First-principles data

At the GGA-PBEsol level, LuYOsAg (space group F-43m) (remark: doubtful) shows a formation enthalpy of -0.26 eV atom⁻¹.
According to GGA-PBE, Ti5C2N3 (space group R-3m) (remark: doubtful: it includes the strain energy of another functional's geometry) has a formation enthalpy of -1.56 eV atom⁻¹.
According to r2SCAN+D3(BJ), Al4MgZnO8 (space group F-43m) (remark: doubtful: it includes the strain energy of another functional's geometry) has a formation enthalpy of -3.08 eV atom⁻¹.
According to DFT-LDA, La2CdSi (space group Amm2) (remark: doubtful: it includes the strain energy of another functional's geometry) has a formation enthalpy of -0.43 eV atom⁻¹.
At the DFT-LDA level, Co2P (space group P-62m) (remark: doubtful: it includes the strain energy of another functional's geometry) shows a formation enthalpy of -0.62 eV atom⁻¹. When Co2P (Pnma) is measured, the formation enthalpy is -45 kcal/mol (298 K).
At the GGA-PBEsol level, VCoSi (space group Pnma) shows a formation enthalpy of -0.67 eV atom⁻¹.
At the RPBE level, Rb2Mg8YLuSb8 (space group C2/m) (remark: doubtful: it includes the strain energy of another functional's geometry) shows a formation enthalpy of -0.52 eV atom⁻¹.
According to DFT-LDA, CdGeN2 (space group R3m) (remark: doubtful: it includes the strain energy of another functional's geometry) has a formation enthalpy of 0.05 eV atom⁻¹.
At the LAK level, wurtzite AlSb (remark: doubtful: it includes the strain energy of another functional's geometry) shows a formation enthalpy of -0.23 eV atom⁻¹. Experiment gives AlSb (zincblende, F-43m) a formation enthalpy of -50.2 kJ/mol (300 K).
At the MACE-MPA-0 (machine-learned potential) level, ordered In1.5Ga0.5Se1.5S1.5 (space group P1) shows a formation enthalpy of -0.47 eV atom⁻¹.
According to r2SCAN meta-GGA, TiFeB2 (space group Pmn21) (remark: not the ground state; doubtful: it includes the strain energy of another functional's geometry) has a formation enthalpy of -0.59 eV atom⁻¹.
According to r2SCAN+D4, In2Te5 (space group Cmc21) (remark: doubtful: it includes the strain energy of another functional's geometry) has a formation enthalpy of -0.31 eV atom⁻¹. When In2Te5 (phase not stated) is measured, the formation enthalpy is -175.3 kJ/mol (298.15 K).
According to r2SCAN meta-GGA, Ti4NbAl2C3 (space group R3m) (remark: doubtful: it includes the strain energy of another functional's geometry) has a formation enthalpy of -0.82 eV atom⁻¹.
At the GGA-PBEsol level, IrCoAl2 (space group P4/mmm) shows a formation enthalpy of -0.79 eV atom⁻¹.
At the rev-vdW-DF2 level, TiWSi4 (space group F222) (remark: doubtful: it includes the strain energy of another functional's geometry) shows a formation enthalpy of -0.38 eV atom⁻¹.
At the PBE+D3 level, Te7Se5 (space group P1) (remark: doubtful: it includes the strain energy of another functional's geometry) shows a formation enthalpy of 0.02 eV atom⁻¹.